DFT results

compound  symmetry  system  method  remark  result
ZnMoN2  P63mc  holes  r2SCAN+SOC  The undoped crystal's own electrons and holes change the coefficient by 10 μV/K or more up to 10¹⁹ per cm³ at 300 K, up to 10²⁰ at 600 K and up to 10²⁰ at 900 K, and the second set's often at heavier doping and lower temperature too. Those values, of which some even have their sign reversed, hang on the gap, and on giving electrons and holes the same relaxation time. r2SCAN usually makes a gap too narrow. HSE06 gives these bands a gap of 0.53 eV  S at carrier concentration 1e+18 cm⁻³ and T = 900 K -90 μV/K; S at carrier concentration 1e+19 cm⁻³ and T = 900 K -77 μV/K; S at carrier concentration 1e+20 cm⁻³ and T = 900 K 49 μV/K
LiAg3O2  Ibam, orthorhombic  electrons  r2SCAN+SOC  The undoped crystal's own electrons and holes change the coefficient by 10 μV/K or more up to 10¹⁸ per cm³ at 900 K, and the second set's often at heavier doping and lower temperature too. Those values hang on the gap, and on giving electrons and holes the same relaxation time. r2SCAN usually makes a gap too narrow. HSE06 gives these bands a gap of 1.83 eV  S at carrier concentration 1e+18 cm⁻³ and T = 900 K -550 μV/K; S at carrier concentration 1e+19 cm⁻³ and T = 900 K -451 μV/K; S at carrier concentration 1e+20 cm⁻³ and T = 900 K -258 μV/K; S at carrier concentration 1e+21 cm⁻³ and T = 900 K -97 μV/K
BaYAgS3  Cmcm, orthorhombic  electrons  r2SCAN+SOC  -  S at carrier concentration 1e+18 cm⁻³ and T = 900 K -610 μV/K; S at carrier concentration 1e+19 cm⁻³ and T = 900 K -413 μV/K; S at carrier concentration 1e+20 cm⁻³ and T = 900 K -222 μV/K; S at carrier concentration 1e+21 cm⁻³ and T = 900 K -75 μV/K
Sr5CaTe6  C2/m, monoclinic  electrons  r2SCAN+SOC  -  S at carrier concentration 1e+18 cm⁻³ and T = 900 K -624 μV/K; S at carrier concentration 1e+19 cm⁻³ and T = 900 K -427 μV/K; S at carrier concentration 1e+20 cm⁻³ and T = 900 K -234 μV/K; S at carrier concentration 1e+21 cm⁻³ and T = 900 K -78 μV/K
BaPtAs  P213, cubic  holes  HSE06+SOC  -  S at carrier concentration 1e+18 cm⁻³ and T = 900 K -4 μV/K; S at carrier concentration 1e+19 cm⁻³ and T = 900 K -3 μV/K; S at carrier concentration 1e+20 cm⁻³ and T = 900 K -1 μV/K; S at carrier concentration 1e+21 cm⁻³ and T = 900 K 16 μV/K
monoclinic Li2SnO3  C2/c, monoclinic  holes  r2SCAN+SOC  -  S at carrier concentration 1e+18 cm⁻³ and T = 900 K 904 μV/K; S at carrier concentration 1e+19 cm⁻³ and T = 900 K 706 μV/K; S at carrier concentration 1e+20 cm⁻³ and T = 900 K 507 μV/K; S at carrier concentration 1e+21 cm⁻³ and T = 900 K 310 μV/K
Ag2CdSiS4  I-42m, tetragonal  holes  r2SCAN+SOC  -  S at carrier concentration 1e+18 cm⁻³ and T = 900 K 735 μV/K; S at carrier concentration 1e+19 cm⁻³ and T = 900 K 538 μV/K; S at carrier concentration 1e+20 cm⁻³ and T = 900 K 342 μV/K; S at carrier concentration 1e+21 cm⁻³ and T = 900 K 162 μV/K
BaTeO4  P21/c, monoclinic  electrons  HSE06+SOC  -  S at carrier concentration 1e+18 cm⁻³ and T = 900 K -565 μV/K; S at carrier concentration 1e+19 cm⁻³ and T = 900 K -368 μV/K; S at carrier concentration 1e+20 cm⁻³ and T = 900 K -180 μV/K; S at carrier concentration 1e+21 cm⁻³ and T = 900 K -51 μV/K
K3PdH5  P4/mbm  electrons  r2SCAN+SOC  -  S at carrier concentration 1e+18 cm⁻³ and T = 900 K -724 μV/K; S at carrier concentration 1e+19 cm⁻³ and T = 900 K -526 μV/K; S at carrier concentration 1e+20 cm⁻³ and T = 900 K -330 μV/K; S at carrier concentration 1e+21 cm⁻³ and T = 900 K -149 μV/K
La6Ge3S14  P3  electrons  r2SCAN+SOC  -  S at carrier concentration 1e+18 cm⁻³ and T = 900 K -689 μV/K; S at carrier concentration 1e+19 cm⁻³ and T = 900 K -492 μV/K; S at carrier concentration 1e+20 cm⁻³ and T = 900 K -296 μV/K; S at carrier concentration 1e+21 cm⁻³ and T = 900 K -116 μV/K
LaMgSn2  I-42m, tetragonal  electrons  HSE06+SOC  -  S at carrier concentration 1e+18 cm⁻³ and T = 900 K 12 μV/K; S at carrier concentration 1e+19 cm⁻³ and T = 900 K 12 μV/K; S at carrier concentration 1e+20 cm⁻³ and T = 900 K 10 μV/K; S at carrier concentration 1e+21 cm⁻³ and T = 900 K 7 μV/K
P-AuBr  -  holes  r2SCAN+SOC  -  S at carrier concentration 1e+18 cm⁻³ and T = 900 K 738 μV/K; S at carrier concentration 1e+19 cm⁻³ and T = 900 K 540 μV/K; S at carrier concentration 1e+20 cm⁻³ and T = 900 K 342 μV/K; S at carrier concentration 1e+21 cm⁻³ and T = 900 K 149 μV/K
RbCO2N5  Cc  electrons  r2SCAN+SOC  The electrons are so heavy that they may hop rather than move in bands, which the calculation assumes  S at carrier concentration 1e+18 cm⁻³ and T = 900 K -825 μV/K; S at carrier concentration 1e+19 cm⁻³ and T = 900 K -626 μV/K; S at carrier concentration 1e+20 cm⁻³ and T = 900 K -428 μV/K; S at carrier concentration 1e+21 cm⁻³ and T = 900 K -224 μV/K
GaTaO4  I41md, tetragonal  electrons  HSE06+SOC  -  S at carrier concentration 1e+18 cm⁻³ and T = 900 K -642 μV/K; S at carrier concentration 1e+19 cm⁻³ and T = 900 K -444 μV/K; S at carrier concentration 1e+20 cm⁻³ and T = 900 K -251 μV/K; S at carrier concentration 1e+21 cm⁻³ and T = 900 K -91 μV/K
InAsS3  Cmc21, orthorhombic  holes  HSE06+SOC  -  S at carrier concentration 1e+18 cm⁻³ and T = 900 K 711 μV/K; S at carrier concentration 1e+19 cm⁻³ and T = 900 K 514 μV/K; S at carrier concentration 1e+20 cm⁻³ and T = 900 K 317 μV/K; S at carrier concentration 1e+21 cm⁻³ and T = 900 K 130 μV/K
Y2BeO4  Pnma, orthorhombic  holes  HSE06+SOC  -  S at carrier concentration 1e+18 cm⁻³ and T = 900 K 818 μV/K; S at carrier concentration 1e+19 cm⁻³ and T = 900 K 619 μV/K; S at carrier concentration 1e+20 cm⁻³ and T = 900 K 422 μV/K; S at carrier concentration 1e+21 cm⁻³ and T = 900 K 231 μV/K
Ca2Ta2O7  Fd-3m  holes  r2SCAN+SOC  -  S at carrier concentration 1e+18 cm⁻³ and T = 900 K 819 μV/K; S at carrier concentration 1e+19 cm⁻³ and T = 900 K 621 μV/K; S at carrier concentration 1e+20 cm⁻³ and T = 900 K 423 μV/K; S at carrier concentration 1e+21 cm⁻³ and T = 900 K 225 μV/K
Tl2HgSnTe4  I-42m  electrons  HSE06+SOC  -  S at carrier concentration 1e+18 cm⁻³ and T = 900 K -206 μV/K; S at carrier concentration 1e+19 cm⁻³ and T = 900 K -300 μV/K; S at carrier concentration 1e+20 cm⁻³ and T = 900 K -183 μV/K; S at carrier concentration 1e+21 cm⁻³ and T = 900 K -81 μV/K
ThSiO4  P21/c, monoclinic  holes  HSE06+SOC  -  S at carrier concentration 1e+18 cm⁻³ and T = 900 K 784 μV/K; S at carrier concentration 1e+19 cm⁻³ and T = 900 K 586 μV/K; S at carrier concentration 1e+20 cm⁻³ and T = 900 K 389 μV/K; S at carrier concentration 1e+21 cm⁻³ and T = 900 K 199 μV/K
TaPtGa  F-43m, cubic  holes  r2SCAN+SOC  The undoped crystal's own electrons and holes change the coefficient by 10 μV/K or more up to 10¹⁸ per cm³ at 900 K, and the second set's often at heavier doping and lower temperature too. Those values hang on the gap, and on giving electrons and holes the same relaxation time. HSE06 gives these bands a gap of 1.49 eV  S at carrier concentration 1e+18 cm⁻³ and T = 900 K 665 μV/K; S at carrier concentration 1e+19 cm⁻³ and T = 900 K 547 μV/K; S at carrier concentration 1e+20 cm⁻³ and T = 900 K 353 μV/K; S at carrier concentration 1e+21 cm⁻³ and T = 900 K 182 μV/K
Zn4P6ON12  I-43m, cubic  electrons  r2SCAN+SOC  -  S at carrier concentration 1e+18 cm⁻³ and T = 900 K -697 μV/K; S at carrier concentration 1e+19 cm⁻³ and T = 900 K -499 μV/K; S at carrier concentration 1e+20 cm⁻³ and T = 900 K -301 μV/K; S at carrier concentration 1e+21 cm⁻³ and T = 900 K -106 μV/K
ordered CuGaTe0.5Se1.5  C2, monoclinic  holes  HSE06+SOC  -  S at carrier concentration 1e+18 cm⁻³ and T = 900 K 661 μV/K; S at carrier concentration 1e+19 cm⁻³ and T = 900 K 465 μV/K; S at carrier concentration 1e+20 cm⁻³ and T = 900 K 276 μV/K; S at carrier concentration 1e+21 cm⁻³ and T = 900 K 129 μV/K
ScPSe4  P-1, triclinic  holes  r2SCAN+SOC  The undoped crystal's own electrons and holes change the coefficient by 10 μV/K or more up to 10¹⁸ per cm³ at 900 K, and the second set's often at heavier doping and lower temperature too. Those values hang on the gap, and on giving electrons and holes the same relaxation time. r2SCAN usually makes a gap too narrow. HSE06 gives these bands a gap of 1.72 eV  S at carrier concentration 1e+18 cm⁻³ and T = 900 K 638 μV/K; S at carrier concentration 1e+19 cm⁻³ and T = 900 K 534 μV/K; S at carrier concentration 1e+20 cm⁻³ and T = 900 K 337 μV/K; S at carrier concentration 1e+21 cm⁻³ and T = 900 K 148 μV/K
tetradymite-type Bi2Te2Se  R-3m, rhombohedral  electrons  HSE06+SOC  -  S at carrier concentration 1e+18 cm⁻³ and T = 900 K -34 μV/K; S at carrier concentration 1e+19 cm⁻³ and T = 900 K -98 μV/K; S at carrier concentration 1e+20 cm⁻³ and T = 900 K -120 μV/K
BaMgAs2  Fmm2, orthorhombic  electrons  HSE06+SOC  -  S at carrier concentration 1e+18 cm⁻³ and T = 900 K -47 μV/K; S at carrier concentration 1e+19 cm⁻³ and T = 900 K -76 μV/K; S at carrier concentration 1e+20 cm⁻³ and T = 900 K -115 μV/K
RbNbO3  P-1  electrons  HSE06+SOC  The electrons are so heavy that they may hop rather than move in bands, which the calculation assumes  S at carrier concentration 1e+18 cm⁻³ and T = 900 K -780 μV/K; S at carrier concentration 1e+19 cm⁻³ and T = 900 K -581 μV/K; S at carrier concentration 1e+20 cm⁻³ and T = 900 K -383 μV/K; S at carrier concentration 1e+21 cm⁻³ and T = 900 K -186 μV/K
ZnBeSe2  Cm  holes  HSE06+SOC  -  S at carrier concentration 1e+18 cm⁻³ and T = 900 K 646 μV/K; S at carrier concentration 1e+19 cm⁻³ and T = 900 K 449 μV/K; S at carrier concentration 1e+20 cm⁻³ and T = 900 K 264 μV/K; S at carrier concentration 1e+21 cm⁻³ and T = 900 K 119 μV/K
ordered CdGe0.5Si0.5P2  I-4, tetragonal  holes  HSE06+SOC  -  S at carrier concentration 1e+18 cm⁻³ and T = 900 K 699 μV/K; S at carrier concentration 1e+19 cm⁻³ and T = 900 K 502 μV/K; S at carrier concentration 1e+20 cm⁻³ and T = 900 K 312 μV/K; S at carrier concentration 1e+21 cm⁻³ and T = 900 K 149 μV/K
KLaO2  R-3m, rhombohedral  holes  r2SCAN+SOC  -  S at carrier concentration 1e+18 cm⁻³ and T = 900 K 876 μV/K; S at carrier concentration 1e+19 cm⁻³ and T = 900 K 677 μV/K; S at carrier concentration 1e+20 cm⁻³ and T = 900 K 479 μV/K; S at carrier concentration 1e+21 cm⁻³ and T = 900 K 284 μV/K
Li5NbO5  C2/m  holes  HSE06+SOC  -  S at carrier concentration 1e+18 cm⁻³ and T = 900 K 851 μV/K; S at carrier concentration 1e+19 cm⁻³ and T = 900 K 653 μV/K; S at carrier concentration 1e+20 cm⁻³ and T = 900 K 455 μV/K; S at carrier concentration 1e+21 cm⁻³ and T = 900 K 260 μV/K
K2La2Ti3O10  I4/mmm, tetragonal  electrons  HSE06+SOC  -  S at carrier concentration 1e+18 cm⁻³ and T = 900 K -560 μV/K; S at carrier concentration 1e+19 cm⁻³ and T = 900 K -362 μV/K; S at carrier concentration 1e+20 cm⁻³ and T = 900 K -166 μV/K
glaserite-type K3ScV2O8  -  electrons  HSE06+SOC  -  S at carrier concentration 1e+18 cm⁻³ and T = 900 K -754 μV/K; S at carrier concentration 1e+19 cm⁻³ and T = 900 K -555 μV/K; S at carrier concentration 1e+20 cm⁻³ and T = 900 K -358 μV/K; S at carrier concentration 1e+21 cm⁻³ and T = 900 K -170 μV/K